Relaxed structures from a DFT study of Ge on Si's site at the Si core of the 90° Shockley partial in SiC (F-43m)

They can include metastable forms and reference structures, such as a clean host or a free molecule. Learned potentials proposed many of the starting structures, and made any amorphous part.

The defect in the dipole's cell (C288GeSi287, charge +2), relaxed in r2SCAN:
576
Lattice="15.0888 -15.1411 0.0158 16.9147 15.1411 -0.0209 0 0 12.3218" pbc="T T T"
C 15.709 -12.928 0.014
Si 17.452 -12.282 0.019
C 12.055 -10.418 0.012
C 17.393 -10.396 0.012
Si 13.835 -9.781 0.011
Si 19.141 -9.735 0.009
C 8.443 -7.886 0.018
C 20.927 -5.375 0.004
Si 22.701 -4.781 0.02
Si 6.597 -4.708 0.014
C 22.754 -2.898 0.021
C 27.849 -2.916 0.007
C 6.522 -2.816 0.013
Si 2.876 -2.199 0.017
C 2.623 -0.31 0.041
Si 0.811 0.322 0.009
C 27.269 2.156 0.006
C 5.873 2.257 -0.003
Si 29.044 2.826 -0.004
Si 12.825 2.904 -0.005
C 18.151 4.733 -0.003
C 23.548 4.68 0.028
C 12.866 4.766 0.001
Si 25.351 5.325 0.005
Si 14.631 5.382 -0.001
Si 19.949 5.353 0.003
C 9.34 7.249 -0.004
C 14.637 7.256 0.003
C 19.966 7.251 0.002
Si 11.105 7.86 0.017
Si 16.402 7.889 -0.002
Si 21.755 7.881 0.008
C 11.083 9.718 0.045
C 16.366 9.775 -0.005
C 21.73 9.784 -0.002
Si 12.83 10.358 0.004
Si 18.129 10.408 -0.006
C 18.035 12.298 -0.012
Si 14.474 12.908 -0.017
Si 6.031 0.361 0.054
Si 10.905 0.505 0.126
Si 23.544 2.754 0.064
Si 24.525 -2.322 0.169
C 25.058 -0.5 0.605
Si 8.812 0.516 1.196
C 26.592 -0.494 1.316
C 13.054 -12.937 1.549
C 20.029 -10.364 1.537
C 11.131 -7.892 1.547
C 16.49 -7.883 1.545
C 21.773 -7.872 1.54
Si 12.93 -7.261 1.546
Si 23.545 -7.284 1.549
Si 18.259 -7.246 1.544
C 12.968 -5.357 1.541
C 18.291 -5.365 1.54
C 7.552 -5.302 1.549
Si 9.37 -4.675 1.512
Si 14.773 -4.734 1.539
Si 20.066 -4.748 1.543
C 20.147 -2.865 1.535
C 14.879 -2.839 1.536
C 9.415 -2.741 1.458
Si 11.34 -2.162 1.514
Si 16.699 -2.204 1.53
C 22.169 -0.38 1.485
C 16.936 -0.317 1.513
Si 13.506 0.33 1.537
Si 18.764 0.313 1.49
Si 30.177 0.311 1.515
C 3.259 2.23 1.541
C 13.646 2.219 1.532
C 18.957 2.201 1.523
C 8.448 2.328 1.482
Si 20.795 2.805 1.53
Si 4.975 2.91 1.526
Si 15.428 2.854 1.533
Si 10.199 2.959 1.52
C 15.494 4.737 1.538
C 20.845 4.709 1.541
C 26.244 4.663 1.54
C 10.219 4.801 1.537
Si 6.689 5.419 1.514
Si 11.99 5.389 1.539
Si 17.276 5.37 1.537
C 22.667 7.25 1.55
C 17.291 7.26 1.539
Si 13.75 7.877 1.544
Si 19.072 7.89 1.54
C 13.716 9.751 1.547
C 19.043 9.786 1.537
Si 15.466 10.396 1.536
Si 20.821 10.425 1.537
C 15.376 12.281 1.525
Si 17.113 12.929 1.527
C 16.898 14.821 1.526
Si 14.813 -12.296 1.554
C 14.738 -10.407 1.551
Si 11.131 -9.811 1.553
Si 16.502 -9.769 1.55
Si 7.545 -7.24 1.56
C 23.543 -5.441 1.557
Si 25.293 -4.834 1.624
C 3.828 -2.817 1.561
Si 21.924 -2.27 1.55
Si 26.967 -2.328 1.554
Si 5.607 -2.153 1.575
C 5.325 -0.262 1.639
C 11.761 -0.303 1.561
Si 3.473 0.346 1.578
Si 26.269 2.723 1.552
Si 22.654 5.325 1.567
C 11.989 7.247 1.554
C 25.265 -2.993 1.714
C 24.383 2.107 1.655
Si 23.92 0.232 1.867
C 9.115 -0.278 2.914
Si 8.604 -2.114 3.027
C 29.282 -0.337 3.013
Si 21.341 0.27 3.015
Si 27.403 0.263 2.964
Si 10.883 0.353 3.047
Si 7.568 2.968 3.017
C 7.576 4.813 3.047
C 15.717 -12.927 3.095
Si 17.461 -12.283 3.098
C 12.051 -10.426 3.09
C 17.395 -10.401 3.091
Si 13.833 -9.786 3.089
Si 19.144 -9.752 3.084
C 8.443 -7.888 3.097
C 13.824 -7.889 3.085
C 19.13 -7.883 3.084
Si 15.607 -7.257 3.084
Si 20.892 -7.265 3.081
Si 10.238 -7.243 3.084
C 15.645 -5.366 3.08
C 20.902 -5.411 3.084
C 10.261 -5.312 3.071
Si 22.669 -4.841 3.09
Si 12.085 -4.719 3.078
Si 17.431 -4.733 3.079
Si 6.656 -4.647 3.094
C 22.676 -3.017 3.087
C 27.851 -2.903 3.102
C 12.171 -2.816 3.079
C 17.533 -2.845 3.074
C 6.657 -2.669 3.095
Si 2.873 -2.201 3.095
Si 14.032 -2.201 3.076
Si 19.326 -2.22 3.073
C 2.64 -0.307 3.107
C 14.309 -0.314 3.084
C 19.543 -0.333 3.051
Si 0.826 0.324 3.081
Si 16.119 0.326 3.07
C 11.016 2.238 3.052
C 16.282 2.212 3.071
C 21.656 2.157 3.094
C 27.244 2.161 3.065
C 5.824 2.351 3.077
Si 18.089 2.844 3.068
Si 29.032 2.816 3.062
Si 12.792 2.863 3.061
C 12.845 4.737 3.078
C 18.157 4.736 3.075
C 23.545 4.68 3.128
Si 25.352 5.322 3.087
Si 9.339 5.411 3.068
Si 14.621 5.368 3.076
Si 19.957 5.358 3.08
C 14.629 7.246 3.082
C 9.338 7.257 3.081
C 19.978 7.265 3.08
Si 11.108 7.853 3.098
Si 16.398 7.885 3.079
Si 21.773 7.901 3.085
C 11.092 9.701 3.128
C 16.363 9.771 3.077
C 21.767 9.829 3.077
Si 12.829 10.36 3.093
Si 18.127 10.406 3.075
C 18.033 12.297 3.069
Si 14.468 12.916 3.057
Si 6.025 0.504 3.217
Si 23.533 2.755 3.185
Si 24.358 -2.346 3.266
C 23.843 -0.513 3.73
Si 8.136 0.535 4.243
C 22.303 -0.5 4.402
C 26.735 -0.382 4.548
C 13.04 -12.94 4.625
Si 14.806 -12.301 4.631
C 14.734 -10.411 4.631
C 20.029 -10.357 4.634
Si 11.15 -9.789 4.63
Si 16.5 -9.772 4.629
C 11.141 -7.88 4.623
C 16.487 -7.886 4.626
C 21.777 -7.874 4.623
Si 12.936 -7.256 4.624
Si 18.256 -7.25 4.622
Si 23.546 -7.277 4.636
Si 7.545 -7.241 4.638
C 12.973 -5.356 4.617
C 18.286 -5.373 4.621
C 23.545 -5.426 4.643
C 7.555 -5.303 4.634
Si 20.06 -4.761 4.621
Si 9.371 -4.684 4.622
Si 14.777 -4.735 4.619
C 20.134 -2.889 4.617
C 3.824 -2.826 4.629
C 14.883 -2.841 4.616
C 9.419 -2.745 4.619
Si 21.907 -2.326 4.609
Si 26.961 -2.272 4.631
Si 5.595 -2.155 4.634
Si 11.309 -2.191 4.629
Si 16.701 -2.205 4.615
C 11.614 -0.296 4.625
C 16.934 -0.318 4.614
Si 13.494 0.345 4.609
Si 18.744 0.317 4.598
Si 30.153 0.308 4.573
C 3.26 2.231 4.63
C 13.629 2.222 4.611
C 18.945 2.206 4.613
C 8.429 2.336 4.555
Si 20.776 2.82 4.618
Si 26.339 2.803 4.638
Si 4.972 2.924 4.619
Si 10.178 2.916 4.567
Si 15.429 2.854 4.609
C 15.489 4.736 4.617
C 20.838 4.721 4.626
C 26.279 4.708 4.622
C 10.213 4.769 4.605
Si 22.648 5.338 4.649
Si 6.694 5.413 4.596
Si 11.981 5.377 4.615
Si 17.276 5.368 4.616
C 11.986 7.236 4.635
C 17.29 7.257 4.618
C 22.665 7.259 4.631
Si 13.748 7.87 4.623
Si 19.072 7.887 4.619
C 13.718 9.741 4.626
C 19.043 9.783 4.615
Si 15.464 10.396 4.615
Si 20.821 10.421 4.615
C 15.374 12.285 4.603
Si 17.113 12.931 4.605
C 16.893 14.823 4.59
Si 25.302 -4.823 4.682
C 25.279 -2.974 4.738
C 5.218 -0.281 4.707
Si 3.433 0.343 4.661
C 24.557 2.14 4.74
Si 24.989 0.258 4.953
C 8.044 -0.267 6.021
Si 21.514 0.261 6.045
Si 8.375 -2.173 6.113
Si 19.338 -2.219 6.149
C 19.63 -0.337 6.099
C 29.363 -0.341 6.128
Si 16.099 0.325 6.146
Si 27.568 0.262 6.082
Si 11.099 0.505 6.147
C 21.688 2.158 6.135
C 11.014 2.304 6.142
Si 12.822 2.899 6.149
Si 7.579 2.956 6.101
C 7.577 4.796 6.136
Si 9.341 5.393 6.144
C 18.039 12.299 6.148
Si 14.473 12.907 6.144
C 15.712 -12.926 6.174
Si 17.454 -12.279 6.177
C 12.055 -10.418 6.173
C 17.394 -10.395 6.171
Si 13.835 -9.781 6.172
Si 19.142 -9.734 6.165
C 8.443 -7.886 6.178
C 13.823 -7.885 6.167
C 19.136 -7.865 6.164
Si 10.243 -7.255 6.164
Si 15.607 -7.256 6.166
Si 20.903 -7.244 6.161
C 15.644 -5.364 6.162
C 20.926 -5.376 6.164
C 10.275 -5.34 6.151
Si 22.7 -4.781 6.181
Si 6.613 -4.696 6.173
Si 12.092 -4.732 6.158
Si 17.432 -4.734 6.161
C 22.753 -2.898 6.182
C 27.848 -2.918 6.168
C 6.559 -2.781 6.169
C 12.191 -2.829 6.153
C 17.536 -2.844 6.156
Si 2.881 -2.197 6.176
Si 14.035 -2.21 6.155
C 2.628 -0.307 6.197
C 14.28 -0.316 6.154
Si 0.81 0.323 6.167
Si 6.039 0.413 6.196
C 16.27 2.212 6.153
C 27.269 2.156 6.167
C 5.872 2.276 6.157
Si 18.081 2.845 6.151
Si 23.544 2.754 6.225
Si 29.043 2.826 6.156
C 18.151 4.735 6.158
C 23.548 4.68 6.189
C 12.847 4.753 6.159
Si 25.351 5.324 6.166
Si 14.626 5.376 6.158
Si 19.951 5.356 6.164
C 9.34 7.241 6.157
C 14.631 7.25 6.164
C 19.969 7.256 6.162
Si 11.104 7.855 6.177
Si 16.4 7.887 6.159
Si 21.76 7.887 6.168
C 11.082 9.714 6.206
C 16.365 9.773 6.156
C 21.741 9.798 6.159
Si 12.829 10.356 6.165
Si 18.13 10.408 6.154
Si 24.524 -2.322 6.33
C 25.058 -0.5 6.766
C 26.592 -0.494 7.477
C 9.414 -2.771 7.623
C 22.171 -0.381 7.647
Si 8.517 0.527 7.573
C 13.054 -12.937 7.709
Si 14.813 -12.296 7.714
C 14.739 -10.407 7.712
C 20.028 -10.356 7.696
Si 11.131 -9.811 7.714
Si 16.503 -9.769 7.711
C 11.131 -7.892 7.709
C 16.491 -7.884 7.706
C 21.774 -7.872 7.698
Si 12.93 -7.261 7.708
Si 23.545 -7.286 7.709
Si 7.543 -7.243 7.721
Si 18.259 -7.247 7.705
C 12.966 -5.356 7.705
C 18.292 -5.367 7.701
C 23.543 -5.443 7.717
C 7.551 -5.305 7.71
Si 9.369 -4.697 7.675
Si 14.773 -4.736 7.703
Si 20.067 -4.749 7.704
C 20.149 -2.867 7.697
C 3.839 -2.808 7.719
C 14.876 -2.839 7.701
Si 21.925 -2.27 7.711
Si 26.967 -2.329 7.715
Si 5.623 -2.152 7.731
Si 11.304 -2.194 7.671
Si 16.697 -2.207 7.694
C 11.619 -0.291 7.685
C 16.927 -0.319 7.68
Si 18.761 0.312 7.654
Si 30.175 0.31 7.674
Si 3.467 0.354 7.728
Si 13.485 0.351 7.689
C 3.262 2.234 7.701
C 13.625 2.225 7.691
C 18.955 2.2 7.685
C 8.415 2.323 7.665
Si 26.269 2.723 7.713
Si 20.794 2.804 7.691
Si 4.971 2.926 7.693
Si 10.192 2.931 7.708
Si 15.425 2.856 7.693
C 15.487 4.737 7.698
C 20.844 4.709 7.702
C 26.244 4.663 7.701
C 10.207 4.773 7.695
Si 22.653 5.324 7.728
Si 6.688 5.421 7.672
Si 11.982 5.378 7.705
Si 17.274 5.37 7.698
C 11.984 7.236 7.714
C 22.667 7.25 7.711
C 17.29 7.26 7.7
Si 13.746 7.872 7.706
Si 19.073 7.891 7.701
C 13.714 9.747 7.708
C 19.046 9.789 7.697
Si 15.464 10.394 7.697
Si 20.826 10.429 7.698
C 15.375 12.279 7.685
Si 17.112 12.929 7.686
C 16.894 14.821 7.682
Si 25.293 -4.835 7.784
C 5.358 -0.253 7.773
C 24.383 2.106 7.816
C 25.265 -2.994 7.874
Si 23.92 0.232 8.028
C 9.121 -0.332 9.075
Si 27.403 0.263 9.124
Si 19.144 -9.751 9.249
C 13.824 -7.889 9.247
C 19.131 -7.883 9.245
Si 15.607 -7.258 9.245
Si 20.892 -7.264 9.242
Si 10.237 -7.245 9.248
C 15.645 -5.367 9.241
C 20.903 -5.411 9.244
C 10.257 -5.314 9.237
Si 12.078 -4.714 9.243
Si 17.432 -4.735 9.241
C 22.676 -3.017 9.247
C 12.151 -2.801 9.24
C 17.533 -2.848 9.235
Si 8.595 -2.16 9.197
Si 14.014 -2.203 9.238
Si 19.326 -2.222 9.234
C 14.243 -0.312 9.243
C 19.542 -0.335 9.211
C 29.283 -0.337 9.174
Si 0.823 0.324 9.235
Si 16.091 0.327 9.228
Si 21.34 0.269 9.176
C 11.006 2.235 9.229
C 16.272 2.211 9.229
C 27.244 2.161 9.226
C 5.815 2.365 9.244
Si 18.084 2.842 9.228
Si 29.033 2.815 9.223
Si 12.787 2.863 9.241
Si 7.553 3 9.224
C 12.841 4.735 9.241
C 18.154 4.734 9.235
C 7.571 4.829 9.21
Si 25.351 5.32 9.248
Si 9.34 5.41 9.237
Si 14.618 5.367 9.24
Si 19.955 5.356 9.241
C 14.628 7.244 9.243
C 9.339 7.255 9.239
C 19.976 7.263 9.24
Si 16.397 7.884 9.24
Si 21.771 7.899 9.247
C 16.363 9.77 9.237
C 21.764 9.827 9.239
Si 18.127 10.406 9.235
C 18.033 12.296 9.227
Si 14.468 12.916 9.217
C 15.716 -12.927 9.254
Si 17.459 -12.281 9.262
C 12.051 -10.426 9.251
C 17.395 -10.4 9.252
Si 13.833 -9.786 9.25
C 8.442 -7.89 9.258
Si 22.67 -4.841 9.25
Si 6.652 -4.655 9.258
C 27.851 -2.903 9.262
C 6.654 -2.673 9.257
Si 2.872 -2.2 9.254
C 2.635 -0.306 9.254
Si 10.853 0.361 9.258
C 21.655 2.156 9.254
Si 23.533 2.754 9.346
C 23.544 4.679 9.289
Si 11.108 7.852 9.261
C 11.092 9.7 9.288
Si 12.829 10.36 9.254
Si 24.358 -2.346 9.426
Si 5.969 0.523 9.379
C 23.844 -0.513 9.891
Ge 8.09 0.508 10.473
C 22.303 -0.501 10.562
C 26.736 -0.381 10.709
Si 30.155 0.308 10.733
C 8.435 2.39 10.735
C 16.896 14.823 10.749
C 13.04 -12.941 10.785
Si 14.806 -12.301 10.792
C 14.735 -10.411 10.792
C 20.027 -10.357 10.799
Si 11.149 -9.788 10.792
Si 16.5 -9.773 10.792
C 11.141 -7.879 10.786
C 16.488 -7.887 10.787
C 21.775 -7.869 10.785
Si 12.935 -7.254 10.784
Si 18.257 -7.251 10.785
Si 23.546 -7.275 10.798
Si 7.543 -7.243 10.799
C 12.97 -5.353 10.777
C 18.287 -5.374 10.782
C 23.545 -5.425 10.803
C 7.549 -5.308 10.797
Si 20.06 -4.762 10.782
Si 25.303 -4.822 10.843
Si 9.364 -4.682 10.791
Si 14.774 -4.733 10.779
C 20.135 -2.89 10.777
C 3.813 -2.832 10.788
C 14.878 -2.84 10.771
C 9.399 -2.743 10.795
Si 21.907 -2.327 10.769
Si 26.962 -2.272 10.792
Si 5.578 -2.156 10.798
Si 11.29 -2.164 10.807
Si 16.695 -2.206 10.772
C 11.564 -0.273 10.84
C 16.92 -0.318 10.764
Si 3.416 0.338 10.818
Si 13.426 0.342 10.801
Si 18.736 0.317 10.753
C 3.252 2.23 10.791
C 13.63 2.22 10.775
C 18.942 2.205 10.771
Si 15.422 2.85 10.773
Si 20.774 2.819 10.778
Si 26.34 2.803 10.799
Si 4.966 2.921 10.801
Si 10.197 2.927 10.772
C 15.489 4.735 10.778
C 20.836 4.719 10.786
C 26.279 4.708 10.783
C 10.217 4.781 10.77
Si 22.646 5.336 10.809
Si 6.689 5.421 10.768
Si 11.986 5.382 10.787
Si 17.274 5.366 10.777
C 11.989 7.241 10.797
C 17.289 7.255 10.779
C 22.663 7.255 10.792
Si 13.75 7.872 10.786
Si 19.07 7.885 10.781
C 13.719 9.743 10.787
C 19.039 9.779 10.775
Si 15.465 10.398 10.776
Si 20.815 10.416 10.778
C 15.374 12.286 10.763
Si 17.113 12.931 10.765
C 25.28 -2.973 10.899
C 5.175 -0.282 10.855
C 24.557 2.14 10.901
Si 24.989 0.258 11.114
C 7.789 -0.316 12.226
Si 21.513 0.261 12.204
Si 27.569 0.262 12.243
C 13.824 -7.885 12.327
C 19.136 -7.865 12.326
Si 10.241 -7.251 12.327
Si 15.607 -7.255 12.326
Si 20.903 -7.243 12.325
C 15.644 -5.363 12.321
C 10.273 -5.335 12.315
Si 12.091 -4.724 12.319
Si 17.432 -4.732 12.32
C 12.194 -2.828 12.311
C 17.535 -2.843 12.313
Si 8.314 -2.161 12.282
Si 14.033 -2.202 12.313
Si 19.336 -2.219 12.308
C 14.29 -0.316 12.307
C 19.627 -0.336 12.255
C 29.366 -0.34 12.29
Si 16.092 0.325 12.301
C 16.274 2.211 12.312
C 21.687 2.158 12.295
C 11.069 2.348 12.313
Si 18.079 2.844 12.311
Si 7.577 2.96 12.291
C 7.573 4.807 12.3
Si 9.342 5.401 12.311
